At the HISS level, interstitial H near the a-HfO₂/a-In₃GaZn₂O₈ interface (host a-In₃GaZn₂O₈, depth from interface 2: 3.6 Å, bonded neighbors: 1 O at q = +1, 1 In at q = -1) (remark: one site in one model; shallow levels aren't counted) shows a thermodynamically stable charge state for all Fermi levels in the gap of amorphous In₃GaZn₂O₈ of 1 e.